Calculated properties

intermetallic CsK2Pd4Sn2 (Fmm2) | r2SCAN+rVV10 | area-weighted mean surface energy from the Wulff construction: 0.22 J/m^2 | fraction of the Wulff shape covered by the predominant {hkl} family: 63 % | equilibrium morphology flatness: 2.99 | elongation of the equilibrium crystal shape: 1.2 | sphericity (Wulff construction): 0.71 | E_form (5 nm NP): -0.241 eV per atom